Q: What does MACE-MPA-0 (machine-learned potential) give for cubic NaCu2 (No. 227) (remark: without LO-TO splitting)?
A: The highest zone-center phonon frequency is 222 cm-1.

Task: estimate the MACE-MPA-0 (machine-learned potential) result for monoclinic ordered In0.4Ga0.6P0.4As0.6 (No. 8) (remark: without LO-TO splitting).
Answer: highest zone-center phonon frequency 328 cm-1

Q: What does PET-MAD-S 1.6 (machine-learned potential) give for rhombohedral CaZnSeTe (No. 160) (remark: without LO-TO splitting)?
A: The highest zone-center phonon frequency is 212 cm-1.

Task: estimate the GGA-PBE result for B2 cobalt aluminide (remark: without LO-TO splitting).
Answer: highest zone-center phonon frequency 327 cm-1

Q: What does PET-OMAD-S (machine-learned potential) give for Ge5SiN8 (I-4) (remark: without LO-TO splitting)?
A: The highest zone-center phonon frequency is 861 cm-1.

Task: estimate the GGA-PBEsol result for trigonal ordered Mg0.5Cd0.25Zn0.25O (No. 156) (sheared by +2.25% between the [1-100] and [0001] axes) (remark: without LO-TO splitting).
Answer: highest zone-center phonon frequency 620 cm-1

Task: estimate the MACE-MPA-0 (machine-learned potential) result for In3GaAs4 (R3m) (+1.6% biaxial strain in the (0001) plane, other dimensions held) (remark: without LO-TO splitting).
Answer: highest zone-center phonon frequency 224 cm-1

Task: estimate the EAM (force field) result for tetragonal FePt2Au (No. 123) (remark: not the ground state; without LO-TO splitting).
Answer: highest zone-center phonon frequency 197 cm-1

Task: estimate the PET-OMat-S (machine-learned potential) result for tetragonal MnCo7 (No. 123) (remark: without LO-TO splitting).
Answer: highest zone-center phonon frequency 265 cm-1

Q: What does MACE-MPA-0 (machine-learned potential) give for hexagonal Ni6MoSi6 (No. 191) ((0001)-plane biaxial strain: +2.4%) (remark: without LO-TO splitting)?
A: The highest zone-center phonon frequency is 421 cm-1.

Task: estimate the LDA result for cubic NaMoS3 (No. 221) (at p = 3 GPa) (remark: without LO-TO splitting).
Answer: highest zone-center phonon frequency 405 cm-1

Task: estimate the EAM (force field) result for trigonal PtCuAl3 (No. 156) (remark: doubtful: it relaxed to a cell whose proportions differ from the given one's by over 8%; without LO-TO splitting).
Answer: highest zone-center phonon frequency 332 cm-1